According to r²SCAN-D4/SMD//B3LYP-D4, Si-O bond breaking on silicon (modeled by the cluster Si(SiH3)3-OH) by an aqueous HF etchant (3 additional explicit water molecules, 1 M etchant, associative mechanism) (remark: this method missed its lab check) has a Gibbs free energy barrier at 25 °C (largest rise from the reactants or any preceding minimum) of 62.2 kJ/mol and a log10 of the pseudo-first-order Eyring rate constant per bond in s⁻¹ at 25 °C and 1 mol/L etchant of 1.9.
At the DLPNO-CCSD(T)/CBS//B3LYP-D4 plus ωB97M-V/SMD solvation level, Si-O bond breaking by the HF/H3O⁺ pair in the water-solvated Si(CH3)(OH)2-OSiH3 cluster model of a low-dielectric-constant organosilicate (3 additional explicit water molecules, 1 M preassociated etchant, associative pathway) (remark: this method missed its lab check) shows a Gibbs free energy barrier at 25 °C (largest rise from the reactants or any preceding minimum) of 71.8 kJ/mol and a per-bond log10 TST rate (rate in s⁻¹) for 1 M preassociated etchant at T = 25 °C of 0.2.
According to PBE0-D3(BJ)/SMD//B3LYP-D4, aqueous Ga-N scission with OH⁻ as the etching species (Ga(OH)2(H2O)-NH2 cluster for GaN) (3 additional explicit water molecules, 1 M etchant, hydrolysis) (remark: this method missed its lab check; the metal has fewer neighbors than in many solids, so may react far more easily than its film; the metal may hold too few waters; ωB97M-V's barriers on metals are below measured ones) has a Gibbs free energy barrier at 25 °C (largest rise from the reactants or any preceding minimum) of 5.8 kJ/mol and a log10 of the pseudo-first-order Eyring rate constant per bond in s⁻¹ at 25 °C and 1 mol/L etchant of 11.8.
At the DLPNO-CCSD(T)/CBS//B3LYP-D4 plus ωB97M-V/SMD solvation level, aqueous-phase Si–F bond breaking induced by the OH⁻ ion in Si(SiH3)3–F (model cluster for halogen-etched silicon) (1 further explicit water, etchant at 1 mol/L, associative path) (remark: this method missed its lab check; rough, as its top isn't a saddle; with so few waters the separated reactants lie too high, so the etchant seems too reactive) shows a Gibbs free energy barrier at 25 °C (largest rise from the reactants or any preceding minimum) of 33.0 kJ/mol and a log10 of the pseudo-first-order Eyring rate constant per bond in s⁻¹ at 25 °C and 1 mol/L etchant of 7.0.
At the LC-ωPBE-D3(BJ)/SMD//B3LYP-D4 level, H3PO4-mediated Y–O bond scission in the Y2O3 model cluster YCl2(H2O)-OY(OH)2(H2O) in water (microsolvated by 3 extra waters, 1 mol/L etchant, metal binds the entering ligand first) (remark: this method missed its lab check; the metal has fewer neighbors than in many solids, so may react far more easily than its film; the metal may hold too few waters; ωB97M-V's barriers on metals are below measured ones; forms with a further bridge, which can be much lower, were left out) shows a Gibbs free energy barrier at 25 °C (largest rise from the reactants or any preceding minimum) of 45.7 kJ/mol and a log10 of the pseudo-first-order Eyring rate constant per bond in s⁻¹ at 25 °C and 1 mol/L etchant of 4.8.
At the ωB97M-V/C-PCM//B3LYP-D4 level, the aqueous cleavage of the Ge-F bond of [GeF4-F]⁻ by water (helped by HF) (3 further explicit waters, etchant at 1 mol/L, associative path) (remark: this method missed its lab check) shows a Gibbs free energy barrier at 25 °C (largest rise from the reactants or any preceding minimum) of 60.4 kJ/mol and a log10 of the pseudo-first-order Eyring rate constant per bond in s⁻¹ at 25 °C and 1 mol/L etchant of 2.2.
At the DLPNO-CCSD(T)/CBS//B3LYP-D4 plus ωB97M-V/SMD solvation level, the reaction of H3O⁺(aq) with the B2O3 model cluster B(OH)2-OB(OH)2 that hydrolyzes the B–O bond (3 additional explicit water molecules, 1 M etchant, associative mechanism) (remark: this method missed its lab check; probably too high, as the hydronium must stay beside the bond) shows a Gibbs free energy barrier at 25 °C (largest rise from the reactants or any preceding minimum) of 69.3 kJ/mol and a log10 of the pseudo-first-order Eyring rate constant per bond in s⁻¹ at 25 °C and 1 mol/L etchant of 0.7.
According to ωB97M-V/SMD//B3LYP-D4, Zr–N bond cleavage in Zr(OH)3-NHZr(OH)3 (a cluster model of an oxidized zirconium nitride surface) by HCl in aqueous solution (route starting with metal binding of the new group, in 1 M pre-associated etchant with 3 extra explicit solvent waters) (remark: this method missed its lab check; rough, as its top isn't a saddle; the metal has fewer neighbors than in many solids, so may react far more easily than its film; the metal may hold too few waters; ωB97M-V's barriers on metals are below measured ones; forms with a further bridge, which can be much lower, were left out) has a Gibbs free energy barrier at 25 °C (largest rise from the reactants or any preceding minimum) of 69.0 kJ/mol and a per-bond log10 TST rate (rate in s⁻¹) for 1 M preassociated etchant at T = 25 °C of 0.7.
According to ωB97M-V/C-PCM//B3LYP-D4, aqueous Si–N cleavage of the Si(NH2)2F-NHSiH3 cluster model of SiN_x with water as the reactant and H3PO4 as the promoter (3 added explicit waters, c(etchant) = 1 mol/L, associative path instead of the lowest path located) (remark: this method missed its lab check; ωB97M-V's Si-N barriers are far below those from measured etch rates) has a Gibbs free energy barrier at 25 °C (largest rise from the reactants or any preceding minimum) of 91.2 kJ/mol.
At the ωB97M-V/C-PCM//B3LYP-D4 level, HF-mediated Si–Sn bond scission in the SiGeSn model cluster SiH2(OH)-SnH3 in water (3 additional explicit water molecules, 1 M etchant, associative mechanism) (remark: this method missed its lab check) shows a Gibbs free energy barrier at 25 °C (largest rise from the reactants or any preceding minimum) of 67.8 kJ/mol and a log10 of the pseudo-first-order Eyring rate constant per bond in s⁻¹ at 25 °C and 1 mol/L etchant of 0.9.
At the ωB97M-V/SMD//B3LYP-D4 level, Si–O bond cleavage in Si(OH)3-OPO(OH)2 (a cluster model of phosphosilicate glass) by H3PO4 in aqueous solution (3 added explicit waters, c(etchant) = 1 mol/L, associative path instead of the lowest path located) (remark: this method missed its lab check) shows a Gibbs free energy barrier at 25 °C (largest rise from the reactants or any preceding minimum) of 37.2 kJ/mol.
According to PBE0-D3(BJ)/SMD//B3LYP-D4, aqueous Si–N cleavage of the Si(OH)3-N(SiH3)2 cluster model of SiN_x with water as the reactant and H2SO4 as the promoter (associative route in 1 M pre-associated etchant with 3 extra explicit solvent waters, an alternative to the lowest-lying route located) (remark: this method missed its lab check; ωB97M-V's Si-N barriers are far below those from measured etch rates) has a Gibbs free energy barrier at 25 °C (largest rise from the reactants or any preceding minimum) of 55.4 kJ/mol.